Task: estimate the r²SCAN+rVV10 result for a Fm-3m Pt(111)/P63/mmc Be(10-10) junction, coincidence cell 4.
Answer: work of separation 4.79 J/m², shortest distance across 2.13 Å and contact potential 1.31 eV

Task: estimate the r²SCAN+rVV10 result for a Fm-3m Na2Se(111)/Fm-3m SrCl2(111) junction.
Answer: work of separation 0.472 J/m², shortest distance across 3.23 Å and interface dipole -0.982 eV

Task: estimate the r²SCAN+rVV10 result for Fm-3m Al(100) on Pmmn RuB2(001), fit 4.
Answer: work of separation 3.96 J/m², shortest distance across 2.15 Å and contact potential 0.791 eV

Q: What does r²SCAN+rVV10 give for a P41212 MgAs4(103)/C2/c Y2MoO6(100) junction, coincidence cell 2?
A: The work of separation is 0.883 J/m², the shortest distance across is 1.82 Å and the interface dipole is 0.383 eV.

Task: estimate the r²SCAN+rVV10 result for Fm-3m Au(100) on P-3m1 SrMg2Sb2(10-11), fit 4 (remark: this method failed a lab check: work of separation).
Answer: work of separation 1.35 J/m²

Q: What does r²SCAN+rVV10 give for a film of Cr(110) on ε-TaN-structured TaN(11−20)?
A: The work of separation is 3.37 J/m², the work of adhesion (at most twice the metal's surface energy) is 3.37 J/m², the contact angle is 85.7 degrees and the spacing is 1.69 Å.

Q: What does r²SCAN+rVV10 give for a Fm-3m Ir(100)/P63mc GaN(11-20) junction (remark: this method failed a lab check: work of separation)?
A: The work of separation is 3.19 J/m².

Task: estimate the r²SCAN+rVV10 result for a F-43m ZnS(110)/I-42d CuAlS2(110) junction.
Answer: work of separation 1.42 J/m², shortest distance across 2.26 Å and interface dipole -0.293 eV

Task: estimate the r²SCAN+rVV10 result for C2/c Ta2O5(111) on R-3m BaGeF6(10-10).
Answer: work of separation 0.728 J/m², shortest distance across 2.26 Å and interface dipole 0.719 eV

Task: estimate the r²SCAN+rVV10 result for a Fm-3m Au(100)/Pm-3m YPd3(100) junction, coincidence cell 2.
Answer: work of separation 3.51 J/m², shortest distance across 2.92 Å and contact potential 1.50 eV

Q: What does r²SCAN+rVV10 give for a P63/mmc Hf2S(0001)/Fd-3m Ti2C(111) junction?
A: The work of separation is 4.77 J/m², the shortest distance across is 2.28 Å and the contact potential is -0.769 eV.

Task: estimate the r²SCAN+rVV10 result for a Pm-3m SrTiO3(100)/Fm-3m BaO(100) junction.
Answer: work of separation 2.95 J/m², shortest distance across 1.98 Å and interface dipole 2.92 eV

Task: estimate the r²SCAN+rVV10 result for a P-3m1 Ge2Sb2Te5(0001)/R3c BaB2O4(11-20) junction.
Answer: work of separation 0.340 J/m², shortest distance across 2.63 Å and interface dipole 0.611 eV

Task: estimate the r²SCAN+rVV10 result for a F-43m GaP(111)B/R-3m Sb2Te3(0001) junction, coincidence cell 2.
Answer: work of separation 0.448 J/m², shortest distance across 2.65 Å and interface dipole 0.466 eV

Q: What does r²SCAN+rVV10 give for a P4/nmm BaHCl(001)/F-43m Li2AgSb(100) junction?
A: The work of separation is 0.367 J/m², the shortest distance across is 2.35 Å and the interface dipole is -0.631 eV.

Q: What does r²SCAN+rVV10 give for a P42/mnm MgH2(110)/Pm-3m BaSnO3(110) junction, coincidence cell 2?
A: The work of separation is 1.71 J/m², the shortest distance across is 1.78 Å and the interface dipole is 0.0599 eV.

Task: estimate the r²SCAN+rVV10 result for a Pm-3n W(100)/Pnma NiGe(001) junction.
Answer: work of separation 3.93 J/m², shortest distance across 2.49 Å and contact potential 0.643 eV

Q: What does r²SCAN+rVV10 give for an I4/mcm CuAl2(110)/R-3m Bi2Te2Se(0001) junction (remark: this method failed a lab check: work of separation)?
A: The work of separation is 0.480 J/m².

Task: estimate the r²SCAN+rVV10 result for a P63/mmc MoTe2(0001)/P-3m1 SnS2(0001) junction, coincidence cell 2.
Answer: work of separation 0.256 J/m², shortest distance across 3.61 Å and interface dipole -0.579 eV

Q: What does r²SCAN+rVV10 give for a P42/mnm MoO2(100)/F-43m BeS(110) junction (remark: this method failed a lab check: work of separation)?
A: The work of separation is 1.81 J/m².

Q: What does r²SCAN+rVV10 give for Pnma Sb2Se3(100) on Fddd SrN6(011)?
A: The work of separation is 0.260 J/m², the shortest distance across is 3.23 Å and the interface dipole is -0.244 eV.

Q: What does r²SCAN+rVV10 give for a Pn-3m Cu2O(111)/P-3m1 MgAl2C2(0001) junction?
A: The work of separation is 1.81 J/m², the shortest distance across is 1.86 Å and the interface dipole is 0.772 eV.

Task: estimate the r²SCAN+rVV10 result for Fm-3m SrF2(111) on Pmn21 Cu3AsS4(010).
Answer: work of separation 0.321 J/m², shortest distance across 2.10 Å and interface dipole -0.371 eV

Q: What does r²SCAN+rVV10 give for a P42/nmc HfO2(100)/P-6m2 InSe(0001) junction, coincidence cell 2?
A: The work of separation is 0.504 J/m², the shortest distance across is 3.00 Å and the interface dipole is 0.323 eV.